Compound, Theory, Remark, Result
CH₃CNC* + O* → CH₂CNC* + OH* step on the (0001) surface of Ru, harmonic transition-state theory on optB88-vdW//rev-vdW-DF2, the same calculation in rev-vdW-DF2 missed its lab check on barriers, "log10(kf/s⁻¹) at 200 °C, per site at unit coverages -1.7; log10(kf/s⁻¹) at 300 °C, per site at unit coverages 0.8; log10(kf/s⁻¹) at 400 °C, per site at unit coverages 2.5; log10 kb (s⁻¹ per site, unit coverages) at 300 °C 5.3"
splitting of Mo(CH₂CHCH₂)(CO)* into co-products Mo(CO)* and CH₂CHCH₂* on the (321) face of molybdenum, harmonic transition-state theory on r2SCAN+rVV10//rev-vdW-DF2, the same calculation in rev-vdW-DF2 missed its lab check on barriers, "decadic logarithm of the forward rate coefficient in s⁻¹ at 200 °C 6.4; decadic logarithm of the forward rate coefficient in s⁻¹ at 300 °C 7.5; decadic logarithm of the forward rate coefficient in s⁻¹ at 400 °C 8.2; log10 kb (s⁻¹ per site, unit coverages) at 300 °C 8.6"
*CH₃CH(CH₃)NH₂ → *CH₃C(CH₃)NH₂ + *H over Rh(111), harmonic transition-state theory on rev-vdW-DF2, this method missed its lab check on barriers, "decadic logarithm of the forward rate coefficient in s⁻¹ at 200 °C 5.6; decadic logarithm of the forward rate coefficient in s⁻¹ at 300 °C 6.8; decadic logarithm of the forward rate coefficient in s⁻¹ at 400 °C 7.7; log10 kb (s⁻¹ per site, unit coverages) at 300 °C 5.4; log10 of the reactive sticking probability at 300 °C 0.0"